Computed values

Formula; Symmetry; Case; Method; Remark; Result
La₂InGe₂ (lanthanum indium germanide); P4/mbm, tetragonal; -; DFT-r2SCAN; -; atomic volume 26.6 Å³/atom
Sc3B2CHF; P3m1; -; DFT-r2SCAN; -; total magnetic moment per atom 0.00 Bohr magnetons per atom
Mg₂VO₃ (magnesium vanadium oxide); I4/mmm, tetragonal; -; DFT-r2SCAN; -; ΔE_f -2.71 eV/atom
Ac2NPo; P4/nmm; -; DFT-r2SCAN; -; total magnetic moment per atom 0.00 Bohr magnetons per atom
CuZn23Mo7TcN32; Cm; -; HSEsol; -; total magnetic moment per atom 0.00 Bohr magnetons per atom
TiW₂B₄ (titanium tungsten boride); Immm, orthorhombic; (112)-oriented surface; DFT-r2SCAN; -; surface energy per unit area 2.54 J m-2
SrCu₇O₁₂ (strontium copper oxide); Im-3, cubic; (111)-oriented surface; DFT-r2SCAN; -; surface energy per unit area 1.20 J m-2
Sn₃Sb₂Te₃; R3m, rhombohedral; -; r2SCAN+rVV10; without spin-orbit coupling; calculated bandgap energy 0.10 eV
Ba2Sr2HfZr3O12; Pm; -; DFT-r2SCAN; -; "mass per unit volume 6.33 g/cm3; E_hull (compound itself excluded from the hull) 12 meV atom⁻¹; atomization energy per atom 6.86 eV/atom"
Hf₂N₂IBr; P2₁/m, monoclinic; -; DFT-r2SCAN; -; compression modulus 31 GPa
K₂Na₂TlHg₂VS₈; P222, orthorhombic; -; r2SCAN+rVV10; -; "mass per unit volume 4.16 g/cm3; atomization energy per atom 3.20 eV/atom"
Ca₄NiCo₃Si₈O₂₄; P1, triclinic; -; r2SCAN+U; -; "site magnetic moment (max.) 2.63 μB; magnetization 0.00 T; FM stabilisation energy against the most favourable competing order -2 meV per magnetic atom"